Computed values

Crystal, Case, Theory, Zero-point correction to the barrier height measured from the adsorbed reactants [eV], ZPE correction to the TS energy (relative to separated reactants) [eV], Zero-point vibrational energy (ZPVE) correction to the adsorption energy prior to reaction [eV], ZPE(separated products) − ZPE(separated reactants) [eV]
α-cristobalite SiO2(101) at a hydroxyl coverage of 4.9 nm⁻² (one OH per silanol Si), "reaction O-Sn(iPr)(NMe2)2* + H2O → O-Sn(iPr)(NMe2)(OH)* + HNMe2 (co-reactant's ligand exchange; following O-H* + Sn(iPr)(NMe2)3 → O-Sn(iPr)(NMe2)2* + HNMe2; the grafted Sn is bonded to one O of the surface), 1.63 nm² cell", r2SCAN+rVV10, -0.06, 0.06, 0.12, 0.09